formula & space group & case & experiment & method & remark & result \\
\hline
PdZn$_3$ intermetallic & P$\bar{6}$m2 & using the PdAg$_3$ cell parameters & - & LDA & doubtful & density of states within about 0.2 eV of the Fermi level 0.410 states/eV per atom; mean Fermi velocity 6.753 10⁵ m/s \\
SrPtAs & P63/mmc & - & - & WC & - & density of states within about 0.2 eV of the Fermi level 0.642 states/eV per atom \\
TiMoTe$_4$ (titanium molybdenum telluride) & P$\bar{6}$m2 & - & - & rev-vdW-DF2 & - & density of states within about 0.2 eV of the Fermi level 0.339 states/eV per atom \\
V6GeSi & Pm-3 & - & - & PBEsol & - & density of states within about 0.2 eV of the Fermi level 1.395 states/eV per atom \\
cubic TiAl$_3$ & - & - & TiAl3 (tI8, I4/mmm): shear modulus 93 GPa (polycrystal, average of single-crystal constants); TiAl3 (I4/mmm): Young's modulus 215 GPa & PBEsol & - & density of states within about 0.2 eV of the Fermi level 0.583 states/eV per atom; mean Fermi velocity 5.115 10⁵ m/s; shear modulus (Hill average) 74.34 GPa; Young's modulus (Hill average) 182.8 GPa; elastic constant C11 196.7 GPa; elastic constant C12 70.78 GPa \\
MgIn intermetallic & P4/mmm & - & - & WC & - & density of states within about 0.2 eV of the Fermi level 0.397 states/eV per atom; mean Fermi velocity 12.81 10⁵ m/s \\
MgPt intermetallic & R$\bar{3}$m & - & - & WC & - & density of states within about 0.2 eV of the Fermi level 0.439 states/eV per atom; mean Fermi velocity 8.061 10⁵ m/s \\
HfNbCrN$_3$ (hafnium niobium chromium nitride) & P3m1 & +2% uniaxial deformation along [0001] & - & PBEsol & - & density of states within about 0.2 eV of the Fermi level 0.348 states/eV per atom; spin polarisation near the Fermi level -6.23 %; largest spin moment on one atom 1.968 μB; energy relative to the unstrained cell 3.590 meV/atom; uniaxial stress, positive in tension 6.025 GPa \\